Compound; Space group; System; Functional; Result
cubic Sr2HfSnO6; Fm-3m, cubic; P = 4 GPa; PBE0@PBE; computed direct band gap 6.493 eV
monoclinic ordered HgS0.25Se0.25Te0.5; Pm, monoclinic; -; Stillinger-Weber (force field); lowest Γ-point phonon frequency excluding acoustic modes (imaginary reported as negative) 38.13 cm⁻¹